r2SCAN+D3(BJ) predicts that a neutral missing Si atom (V_Si) (site 8 of 11) in Ge4Si11C [Pm] (32-site supercell, all Δμ = 0 relative to the elemental phases) (remark: doubtful: it includes the strain energy of another functional's geometry) has a formation energy E_f of 3.0 eV.
GGA-PBEsol predicts that a neutral missing P atom (V_P) (next to 3 Pt) in PdPtLa2P2 [P-6m2] (24-site supercell, all Δμ = 0 relative to the elemental phases) has a formation energy E_f of 3.4 eV.
r²SCAN predicts that Ta2Hf5C7 [P-1] has a unit-cell parameter a of 3.236 Å, a cell parameter along the b axis of 5.618 Å and a c lattice constant of 9.724 Å.
HISS predicts that Al4In4AsP5Sb2 [P1] has a computed Eg of 1.3 eV.